Crystal & Case & Functional & Remark & Result \\
\hline
substitutional In on the P site near the interface of In$_{0.5}$Ga$_{0.5}$As grown pseudomorphically on InP(001) & 5.2 Å into the InP from interface 1, at a site bonded to 4 In & r²SCAN & one site in one model; one charge is only metastable; the same calculation in HSE06 missed its lab check & E(+1/0) − E$_{V}$, with E$_{V}$ of In$_{0.5}$Ga$_{0.5}$As -0.04 eV; E(0/-1) − E$_{V}$, with E$_{V}$ of In$_{0.5}$Ga$_{0.5}$As 0.27 eV; E(-1/-2) − E$_{V}$, with E$_{V}$ of In$_{0.5}$Ga$_{0.5}$As 0.69 eV \\
an As vacancy near the interface of Al2O3 on As-terminated In0.5Ga0.5As(001) & 6.8 Å into the In0.5Ga0.5As from interface 1, the upper As-terminated (001) face of In0.5Ga0.5As against Al2O3, at a site bonded to 2 Ga + 2 In & TASK & one site in one model; one charge is only metastable; the same calculation in HSE06 missed its lab check & E(+3/+2) − E$_{V}$, with E$_{V}$ of In$_{0.5}$Ga$_{0.5}$As -0.32 eV; E(+3/+1) − E$_{V}$, with E$_{V}$ of In$_{0.5}$Ga$_{0.5}$As -0.58 eV; E(+2/+1) − E$_{V}$, with E$_{V}$ of In$_{0.5}$Ga$_{0.5}$As -0.85 eV \\